Computed values

slab model of the tetragonal ZrO2 (100) surface (P42/nmc, free-standing, 8 cation layers), indexing cell 3.6 Å × 3.6 Å × 5.2 Å, H2O uptake of 4 per 37 Å² per side | r²SCAN+rVV10 (remark: not checked against measurements) | E_form from bulk monoclinic P21/c and free molecular H2O at 0 K -80.1 meV per cation | parent-crystal ΔE vs. bulk monoclinic (P21/c) 60.9 meV per cation
a free-standing (100) film of 6 cation layers cut from monoclinic (P21/c) HfO2, with 4 H2O taken up on each face per 27 Å² cell | one-shot HSE06 on r²SCAN+rVV10 orbitals and geometries (remark: not checked against measurements) | E_form from bulk monoclinic P21/c and free molecular H2O at 0 K -172.0 meV per cation
free-standing (001) slab of monoclinic (P21/c) Hf0.5Zr0.5O2 with 4 cation layers, 2 H2O adsorbed on each side of the slab per 27 Å² cell, alternating Hf and Zr cation planes | r²SCAN on r²SCAN+rVV10 geometries (remark: not checked against measurements) | E_form from bulk monoclinic P21/c and free molecular H2O at 0 K -37.3 meV per cation | parent-crystal ΔE vs. bulk monoclinic (P21/c) 0.3 meV per cation